Simulation summary

crystal  case  functional  remark  result
thermal ALD of Al3Ti on Al-terminated Al3Ti(110) from Ti(CH3CH(CH3)O)4, then Al(CH3CH(CH2)CH3)3  doses: 10 Pa for 2 s then 100 Pa for 10 s, with 5 s purges  a mean-field microkinetic model on r2SCAN+rVV10//rev-vdW-DF2 (worse than guessing on published processes)  this model missed its lab check; the model has no sink for the precursor's carbon, so any that stays limits growth; saturation is unsure, as dense layers rebuild the surface; the cycles deposit an excess of the co-reactant's metal, with solid Al2O3 favoured; the co-reactant alone keeps depositing its own metal; not yet steady  net Al growth per cycle (400 °C) 33 atoms/nm²
thermal ALD of NiAl on Al-terminated NiAl(100) from Ni(dmap)2, then AlH(CH3)2  doses: 10 Pa for 2 s then 100 Pa for 10 s, with 5 s purges, dmap: 1-dimethylamino-2-propoxide  a mean-field microkinetic model on rev-vdW-DF2 (worse than guessing on published processes)  this model missed its lab check; growth from the precursor alone may be false; the precursor already loosens a ligand as it lands; the model has no sink for the precursor's carbon, so any that stays limits growth; saturation is unsure, as dense layers rebuild the surface; by-products leave only because the model's crowding weakens their binding; unlimited, CVD-like growth from an endless supply of gas, off the film's composition, with solid C favoured; the co-reactant alone keeps depositing its own metal  net Al growth per cycle (100 °C) 980 atoms/nm²; net Ni growth per cycle (100 °C) 220 atoms/nm²; net Al growth per cycle (200 °C) 57000 atoms/nm²; net Ni growth per cycle (200 °C) 1900 atoms/nm²
thermal ALD of RuAl on Al-terminated RuAl(100) from Ru(acac)3, then Al(CH3CH(CH2)CH3)3  doses: 10 Pa for 2 s then 100 Pa for 10 s, with 5 s purges, acac: acetylacetonate  a mean-field microkinetic model on r2SCAN+rVV10//rev-vdW-DF2 (worse than guessing on published processes)  this model missed its lab check; the model has no sink for the precursor's carbon, so any that stays limits growth; saturation is unsure, as dense layers rebuild the surface; the cycles deposit an excess of the co-reactant's metal, off the film's composition; the co-reactant alone keeps depositing its own metal  net Al growth per cycle (300 °C) 96000 atoms/nm²
thermal ALD of CuAl on Al/Cu-terminated η2-CuAl(001) (axes b < c < a) from Cu(hfac)(vtms), then Al(C2H5)3  doses: 10 Pa for 2 s then 100 Pa for 10 s, with 5 s purges, hfac: hexafluoroacetylacetonate, vtms: vinyltrimethylsilane, SiC5H12  a mean-field microkinetic model on optB88-vdW//rev-vdW-DF2 (worse than guessing on published processes)  this model missed its lab check; the precursor already loosens a ligand as it lands; the model has no sink for the precursor's carbon, so any that stays limits growth; saturation is unsure, as dense layers rebuild the surface; no growth of CuAl, with solid Al2O3 favoured; that may be false, as this functional puts deposition too far uphill; the co-reactant alone keeps depositing its own metal  net Al growth per cycle (200 °C) 0.00 atoms/nm²; net Cu growth per cycle (200 °C) 0.00 atoms/nm²; net Al growth per cycle (300 °C) 0.00 atoms/nm²; net Cu growth per cycle (300 °C) 0.00 atoms/nm²